Computed values

We ran DFT (r2SCAN) on ordered Sr0.5Ca0.5PdAl2Si [No. 5] (-1.2% isotropic strain within the (100) plane) and found that its electronic density of states near the Fermi level (within about 0.2 eV) is 0.263 states/eV per atom and its mean in-plane stress σ∥ (positive = tensile) is -1.964 GPa.